Simulation summary

10^20.7 cm⁻³ Nb-doped WS₂ from growth at 1050 °C and anion share 1; VASP (PBEsol with hybrid band edges); decimal logarithm of the hole number density per cubic centimetre 20.70; dopant chemical potential relative to saturation 0.224 eV
10^17.4 cm⁻³ Be-doped BP from growth at 1100 °C and anion share 1; VASP (PBEsol with hybrid band edges); decimal logarithm of the hole number density per cubic centimetre 17.28; acceptor transition level relative to the VBM 0.0792 eV; base-10 logarithm of the equilibrium solubility in cm⁻³ 18.29; dopant chemical potential relative to saturation -0.372 eV
4H-SiC, doped with 10^17.8 cm⁻³ Al, grown at 1200 °C with anion share 1 and 10^−1 bar of hydrogen, annealed at 1200 °C; HSE06 defect energies in mass action (remark: hydrogen from H2 or its compound with the anion, whichever gives it the lower chemical potential); decimal logarithm of the hole number density per cubic centimetre 16.91; dopant chemical potential relative to saturation -0.431 eV
sodium-doped ZnTe containing 3 mol% MgTe, with a dopant concentration of 10^18 cm⁻³, after growth in 10^−1 bar of hydrogen at 500 °C and anion share 0.25 followed by annealing at 450 °C; VASP (PBEsol with hybrid band edges); decimal logarithm of the hole number density per cubic centimetre 14.27; dopant chemical potential relative to saturation 0.158 eV
4H-SiC with aluminum and germanium doping concentrations of 10^20.5 and 10^19.8 cm^-3, respectively, grown at 2200 °C and anion share 0.9; VASP (PBEsol with hybrid band edges); decimal logarithm of the hole number density per cubic centimetre 18.19; base-10 logarithm of the equilibrium solubility in cm⁻³ 20.34; dopant chemical potential relative to saturation 0.127 eV
Ge, doped with 10^18.3 cm⁻³ Ga, grown at 575 °C; our DFT code (r2SCAN); decimal logarithm of the hole number density per cubic centimetre 18.43; dopant chemical potential relative to saturation -0.883 eV
solid solution of 10% Ge in Si grown at 850 °C and containing 10^20.2 Be dopant atoms per cm³; VASP (PBEsol); decimal logarithm of the hole number density per cubic centimetre 18.73; decimal logarithm of the compensation charge density in cm⁻³ 15.99; dopant chemical potential relative to saturation 0.556 eV
10^19.5 cm⁻³ Be-doped GaAs from growth at 700 °C and anion share 0.9; VASP (PBEsol with hybrid band edges); decimal logarithm of the hole number density per cubic centimetre 19.48; base-10 logarithm of the equilibrium solubility in cm⁻³ 19.72; dopant chemical potential relative to saturation -0.0897 eV
10^18.5 cm⁻³ Li-doped CuI from growth at 200 °C and anion share 0.7; VASP (PBEsol with hybrid band edges); decimal logarithm of the hole number density per cubic centimetre 18.55; acceptor transition level relative to the VBM 0.150 eV; decimal logarithm of the compensation charge density in cm⁻³ 16.49; dopant chemical potential relative to saturation -0.250 eV
niobium-doped MoS₂ containing 30 mol% WS₂, with a dopant concentration of 10^20.7 cm⁻³, after growth in 10^−4 bar of hydrogen at 800 °C and anion share 1 followed by annealing at 675 °C; our DFT code (r2SCAN) (remark: hydrogen from H2 or its compound with the anion, whichever gives it the lower chemical potential); decimal logarithm of the hole number density per cubic centimetre 20.70; acceptor transition level relative to the VBM 0.102 eV; dopant chemical potential relative to saturation 0.144 eV
SnSe, doped with 10^18.55 cm⁻³ Na, grown at 300 °C with anion share 1; VASP (PBEsol with hybrid band edges); decimal logarithm of the hole number density per cubic centimetre 18.56; acceptor transition level relative to the VBM 0.00163 eV; base-10 logarithm of the equilibrium solubility in cm⁻³ 19.42; dopant chemical potential relative to saturation -0.206 eV
10^18.75 cm⁻³ Be-doped BAs from growth at 900 °C and anion share 0.1; VASP (PBEsol); decimal logarithm of the hole number density per cubic centimetre 18.75; base-10 logarithm of the equilibrium solubility in cm⁻³ 19.87; dopant chemical potential relative to saturation -0.467 eV
GaSb with 40% AlSb, doped with 10^19.3 cm⁻³ Mg, grown at 400 °C with anion share 0.45 and 10^−3 bar of hydrogen, annealed at 350 °C; VASP (PBEsol); decimal logarithm of the hole number density per cubic centimetre 19.30; acceptor transition level relative to the VBM 0.0175 eV; decimal logarithm of the compensation charge density in cm⁻³ 14.23; dopant chemical potential relative to saturation 0.0596 eV
10^17 cm⁻³ Tl-doped SnO from growth at 400 °C and anion share 1; our DFT code (r2SCAN); decimal logarithm of the hole number density per cubic centimetre 19.35; acceptor transition level relative to the VBM 0.0606 eV; base-10 logarithm of the equilibrium solubility in cm⁻³ 19.65; dopant chemical potential relative to saturation -0.416 eV
10^18.3 cm⁻³ Cu-doped ZnTe from growth at 1000 °C and anion share 1; VASP (PBEsol with hybrid band edges); decimal logarithm of the hole number density per cubic centimetre 17.88; base-10 logarithm of the equilibrium solubility in cm⁻³ 20.00; dopant chemical potential relative to saturation -0.713 eV
InAs with 47% GaAs, doped with 10^19.3 cm⁻³ Mg, grown at 600 °C with anion share 0.9 and 10^−1 bar of hydrogen, annealed at 400 °C; VASP (PBEsol with hybrid band edges); decimal logarithm of the hole number density per cubic centimetre 18.69; acceptor transition level relative to the VBM 0.0173 eV; dopant chemical potential relative to saturation 0.137 eV
SnS with 50% SnSe, doped with 10^18.9 cm⁻³ Na, grown at 450 °C with anion share 1; HSE (33% exact exchange) defect energies in mass action; decimal logarithm of the hole number density per cubic centimetre 19.05; decimal logarithm of the compensation charge density in cm⁻³ 13.84; base-10 logarithm of the equilibrium solubility in cm⁻³ 19.53; dopant chemical potential relative to saturation -0.162 eV
solid solution of 10% Si in Ge grown at 400 °C and containing 10^20.47 Ga dopant atoms per cm³; VASP (PBEsol with hybrid band edges); decimal logarithm of the hole number density per cubic centimetre 20.47; base-10 logarithm of the equilibrium solubility in cm⁻³ 19.97
solid solution of 50% Si in Ge grown at 900 °C and containing 10^19.6 Ga dopant atoms per cm³; HSE (25% exact exchange in Si, 33% in Ge) defect energies with mass action; decimal logarithm of the hole number density per cubic centimetre 19.60; dopant chemical potential relative to saturation -0.348 eV
zinc-doped GaP containing 45 mol% InP, with a dopant concentration of 10^15.15 cm⁻³, after growth in 10^−1 bar of hydrogen at 475 °C and anion share 0.55 followed by annealing at 475 °C; VASP (PBEsol with hybrid band edges); decimal logarithm of the hole number density per cubic centimetre 15.15; dopant chemical potential relative to saturation -0.695 eV
10^18.95 cm⁻³ Be-doped GaP from growth at 1000 °C and anion share 0.55; our DFT code (r2SCAN); decimal logarithm of the hole number density per cubic centimetre 18.95; acceptor transition level relative to the VBM 0.0392 eV; decimal logarithm of the compensation charge density in cm⁻³ 13.28; dopant chemical potential relative to saturation -0.643 eV
SnS grown in a hydrogen ambient (10^−4 bar, 350 °C, anion share 1) with Na at a doping level of 10^18.1 cm⁻³ and given a post-growth anneal at 350 °C; VASP (PBEsol with hybrid band edges) (remark: hydrogen from H2 or its compound with the anion, whichever gives it the lower chemical potential); decimal logarithm of the hole number density per cubic centimetre 18.65; base-10 logarithm of the equilibrium solubility in cm⁻³ 19.86; dopant chemical potential relative to saturation -0.395 eV
10^19.8 cm⁻³ P-doped ZnTe from growth at 1000 °C and anion share 0.3; VASP (PBEsol with hybrid band edges); decimal logarithm of the hole number density per cubic centimetre 19.75; acceptor transition level relative to the VBM 0.0447 eV; decimal logarithm of the compensation charge density in cm⁻³ 18.81; dopant chemical potential relative to saturation 0.244 eV
beryllium-doped GaSb containing 40 mol% AlSb, with a dopant concentration of 10^19.91 cm⁻³, after growth in 10^−3 bar of hydrogen at 700 °C and anion share 0.92 followed by annealing at 350 °C; our DFT code (r2SCAN); decimal logarithm of the hole number density per cubic centimetre 19.91; acceptor transition level relative to the VBM 0.0177 eV; base-10 logarithm of the equilibrium solubility in cm⁻³ 20.50; dopant chemical potential relative to saturation -0.327 eV